According to r2SCAN, Na2LaO6I (R-3) (+1% biaxial strain in the (11-20) plane) has a volume per atom of 14.0 Å³ per atom.
At the OFR2 level, ZrRuAu2 (No. 123) (remark: doubtful: it includes the strain energy of another functional's geometry) shows a formation enthalpy of -0.41 eV atom⁻¹.
At the LDA level, Mg3Nb2O8 (C2/m) shows an effective mass of electrons of 2.15 mₑ.
According to LAK, Ir4N (No. 221) has a formation enthalpy of 0.84 eV atom⁻¹.
According to r2SCAN, LaLiAuAg (No. 160) has an ab-plane electron-phonon resistivity at 300 K of 106.1 micro-ohm cm, a phonon-limited resistivity along the c axis at 300 K of 171.9 micro-ohm cm, a λe-ph of 0.997 and an electron mean free path λ (300 K) of 1.785 nm.
According to r2SCAN, WRh (No. 51) has a crystallographic density Dx of 16.29 g cm⁻³, an average nearest-neighbor distance ⟨dNN⟩ of 2.706 Å, a cell parameter a of 4.423 Å, a cell length b of 2.743 Å, a c-axis lattice parameter of 4.820 Å and a mean bond length between the W site and its 12 nearest neighbours of 2.744 Å.
According to r2SCAN, Ba2CdO3 (No. 15) has a mean bond length between the Cd site and its 4 nearest neighbours of 2.183 Å.
According to PET-OMat-S (machine-learned potential), InGa5AlSb7 (R3m) has a B0 of 43 GPa.